Computed values

| compound | space group | case | theory | remark | result |
|---|---|---|---|---|---|
| MoO5Sn | P2_1/m | -0.8% (001) biaxial strain | rev-vdW-DF2 | - | longest distance from Mo to its first shell of neighbours 2.013 Å; strain normal to the (001) plane 0.850 % |
| C4Mo3Ti | C2/m | +0.5% (001) biaxial strain | GGA-PBEsol | - | longest distance from Mo to its first shell of neighbours 2.198 Å; strain normal to the (001) plane -0.280 % |
| MoW | Cmmm | -2.4% (001) biaxial strain | GGA-PBE | - | longest distance from Mo to its first shell of neighbours 2.763 Å; strain normal to the (001) plane 2.230 % |
| MoS8W3 | Imm2 | +2.4% [001] uniaxial strain | PBE+D3(BJ) | - | longest distance from Mo to its first shell of neighbours 2.428 Å; mean transverse strain -0.402 % |
| HfMo3N4 | C2/m | +3.6% [100] uniaxial strain | GGA-PBE | - | longest distance from Mo to its first shell of neighbours 2.281 Å; mean transverse strain -0.908 % |
| CrMoO12W2 | Imm2 | under 4 GPa | GGA-PBEsol | - | longest distance from Mo to its first shell of neighbours 1.876 Å; change in volume -3.236 % |
| Mo3N4W | P2/m | +1.2% (010) biaxial strain | r2SCAN meta-GGA | - | longest distance from Mo to its first shell of neighbours 2.210 Å; strain normal to the (010) plane -0.866 % |
| Mo3Ag | P2/m | +3% uniaxial strain along [100] | DFT-LDA | - | longest distance from Mo to its first shell of neighbours 3.252 Å; mean transverse strain -1.287 % |
| NbMoAs2 | Pmm2 | +1% biaxial strain in the (010) plane | GGA-PBEsol | - | longest distance from Mo to its first shell of neighbours 2.563 Å; strain normal to the (010) plane -0.799 % |
| Mo3TaTi2 | Cmmm | -1% (001) biaxial strain | GGA-PBEsol | - | longest distance from Mo to its first shell of neighbours 3.197 Å; strain normal to the (001) plane 1.094 % |
| MoN3W2 | Amm2 | +2% (001) biaxial strain | r2SCAN meta-GGA | - | longest distance from Mo to its first shell of neighbours 2.231 Å; strain normal to the (001) plane -1.327 % |
| MoReS2Te2 | Imm2 | - | GGA-PBEsol | - | longest distance from Mo to its first shell of neighbours 2.341 Å |
| Mo2N3W | Cmc2_1 | -0.75% (001) biaxial strain | r2SCAN meta-GGA | - | longest distance from Mo to its first shell of neighbours 2.192 Å; strain normal to the (001) plane 0.468 % |
| Mo2NbS8W | Cm | under 1.5 GPa | PBE+D3(BJ) | - | longest distance from Mo to its first shell of neighbours 2.410 Å; change in volume -2.523 % |
| Ga4Mo | Immm | under 8 GPa | GGA-PBEsol | - | longest distance from Mo to its first shell of neighbours 2.794 Å; change in volume -5.952 % |
| MoNa2O4V | C2/m | +1.5% (010) biaxial strain | GGA-PBEsol | doubtful | longest distance from Mo to its first shell of neighbours 2.111 Å; strain normal to the (010) plane -0.749 % |
| HfMo2Si2Zr | Pmc2_1 | +0.8% (001) biaxial strain | r2SCAN meta-GGA | - | longest distance from Mo to its first shell of neighbours 2.746 Å; strain normal to the (001) plane -0.639 % |
| CrMoB8 | C2/m | +3% biaxial strain in the (010) plane | GGA-PBEsol | - | longest distance from Mo to its first shell of neighbours 2.329 Å; strain normal to the (010) plane -1.204 % |
| MoP4Ta2W | Pmm2 | +1% [100] uniaxial strain | r2SCAN meta-GGA | - | longest distance from Mo to its first shell of neighbours 2.473 Å; mean transverse strain -0.262 % |
| WMo2 | Fmmm | +1% biaxial strain in the (100) plane | GGA-PBE | - | longest distance from Mo to its first shell of neighbours 2.762 Å; strain normal to the (100) plane -0.688 % |
| Mo2N6NbZr3 | Cm | +0.5% (010) biaxial strain | r2SCAN meta-GGA | - | longest distance from Mo to its first shell of neighbours 2.386 Å; strain normal to the (010) plane -0.288 % |
| La2MoN6W | Pmm2 | - | GGA-PBE | - | longest distance from Mo to its first shell of neighbours 1.772 Å |
| Mo3ReS8 | Pmm2 | -3% (010) biaxial strain | r2SCAN+D3(BJ) | - | longest distance from Mo to its first shell of neighbours 2.422 Å; strain normal to the (010) plane 1.589 % |
| MoWZr | Imma | +1% (001) biaxial strain | GGA-PBEsol | - | longest distance from Mo to its first shell of neighbours 2.685 Å; strain normal to the (001) plane -1.100 % |
| MoSi2Ti | Pmm2 | -0.75% (001) biaxial strain | r2SCAN meta-GGA | - | longest distance from Mo to its first shell of neighbours 3.093 Å; strain normal to the (001) plane 0.954 % |
| Mo2TaW2 | C2/m | +0.8% (001) biaxial strain | r2SCAN meta-GGA | - | longest distance from Mo to its first shell of neighbours 2.827 Å; strain normal to the (001) plane -0.768 % |
| Mo2CoS4 | C2/m | -1.5% biaxial strain in the (010) plane | GGA-PBE | - | longest distance from Mo to its first shell of neighbours 2.942 Å; strain normal to the (010) plane 1.009 % |
| HfMoN4Nb2 | Cm | -1.5% [001] uniaxial strain | GGA-PBE | - | longest distance from Mo to its first shell of neighbours 2.183 Å; mean transverse strain 0.401 % |
| MoSe8W3 | Pmm2 | - | rev-vdW-DF2 | - | longest distance from Mo to its first shell of neighbours 2.545 Å |
| Mo2NbTaW2 | Amm2 | -0.8% (100) biaxial strain | GGA-PBEsol | - | longest distance from Mo to its first shell of neighbours 3.195 Å; strain normal to the (100) plane 0.627 % |
| TaW2Mo3 | Pm | -1.5% uniaxial strain along [100] | GGA-PBEsol | - | longest distance from Mo to its first shell of neighbours 3.211 Å; mean transverse strain 0.473 % |
| W2SnMoSe4Te4 | Cm | +1% biaxial strain in the (100) plane | rev-vdW-DF2 | - | longest distance from Mo to its first shell of neighbours 3.016 Å; strain normal to the (100) plane -0.729 % |